First-principles data

According to r²SCAN, HfCdO₃ (R3̄) has a high-frequency dielectric constant of 4.29, a lowest zone-centre optical mode frequency of 106 cm^-1 and a wavenumber of the highest vibrational mode at the Brillouin zone center with TO–LO splitting of 668 cm^-1.

At the r²SCAN level, AcAlO3 (Pm-3m) shows a high-frequency dielectric constant of 4.14, a lowest zone-centre optical mode frequency of 179 cm^-1 and a wavenumber of the highest vibrational mode at the Brillouin zone center with TO–LO splitting of 682 cm^-1.

According to r²SCAN, CuYCaBr₆ (C2) has a high-frequency dielectric constant of 3.44.

At the r²SCAN level, BeZnS₂ (Pmc2₁) shows a high-frequency dielectric constant of 5.20, a lowest zone-centre optical mode frequency of 83 cm^-1 and a wavenumber of the highest vibrational mode at the Brillouin zone center with TO–LO splitting of 623 cm^-1.

According to r²SCAN, AlScLa₂O₆ (R3̄) has a high-frequency dielectric constant of 4.57, a lowest zone-centre optical mode frequency of 34 cm^-1 and a wavenumber of the highest vibrational mode at the Brillouin zone center with TO–LO splitting of 731 cm^-1.

At the r²SCAN level, Hg₂PCl₂ (C2/m) shows a high-frequency dielectric constant of 6.33.

At the r²SCAN level, Cr₂AlTlO₈ (C2/m) shows a high-frequency dielectric constant of 3.71, a lowest zone-centre optical mode frequency of 33 cm^-1 and a wavenumber of the highest vibrational mode at the Brillouin zone center with TO–LO splitting of 1050 cm^-1.

At the r²SCAN level, AlYCaO₄ (I4mm) shows a high-frequency dielectric constant of 3.81, a lowest zone-centre optical mode frequency of 128 cm^-1 and a wavenumber of the highest vibrational mode at the Brillouin zone center with TO–LO splitting of 867 cm^-1.

According to r²SCAN, double perovskite TaLuBa₂O₆ has a high-frequency dielectric constant of 4.35, a lowest zone-centre optical mode frequency of -7 cm^-1 and a wavenumber of the highest vibrational mode at the Brillouin zone center with TO–LO splitting of 825 cm^-1.

At the r²SCAN level, LuNaO₂ (C2/c) shows a high-frequency dielectric constant of 3.52, a lowest zone-centre optical mode frequency of 89 cm^-1 and a wavenumber of the highest vibrational mode at the Brillouin zone center with TO–LO splitting of 589 cm^-1.

According to r²SCAN, AlGaLa₂O₆ (R3̄) has a high-frequency dielectric constant of 4.48, a lowest zone-centre optical mode frequency of 41 cm^-1 and a wavenumber of the highest vibrational mode at the Brillouin zone center with TO–LO splitting of 745 cm^-1.

According to r²SCAN, Al₂LuLaO₆ (R3) has a high-frequency dielectric constant of 4.10, a lowest zone-centre optical mode frequency of 102 cm^-1 and a wavenumber of the highest vibrational mode at the Brillouin zone center with TO–LO splitting of 762 cm^-1.

According to r²SCAN, AlScO₃ (R3c) has a high-frequency dielectric constant of 3.90, a lowest zone-centre optical mode frequency of 242 cm^-1 and a wavenumber of the highest vibrational mode at the Brillouin zone center with TO–LO splitting of 803 cm^-1.